Computed values

## bare ruthenium (0001) substrate, band of the umbrella of CH3 bonded to C (2 modes per cell) at the reacting site after the step ZnEt2 → ZnEt* + Et*, supercell cross-section 1.0 nm²
r2SCAN+rVV10 results
remark: not checked against measurements; the product may have lower forms
infrared intensity (per cell, field normal to the surface): 3.7 km/mol

## HfZrO4 (Pc), La on Zr's site next to Y on Zr's site, polar orthorhombic phase, Hf and Zr in alternate (001) planes, charge -1, spin 1/2, about C1 symmetry, nucleus: Zr with 7 O at 2.05 to 2.21 Å, 3.11 Å from the atom with the most spin
r2SCAN on HSE06 geometries results
remark: this charge is never the stable one; the isotropic part lacks core polarization; in a test radical the isotropic part was over 25% off the all-electron value
axial ⁹¹Zr hyperfine coupling b (A∥ = a + 2b): 0.19 MHz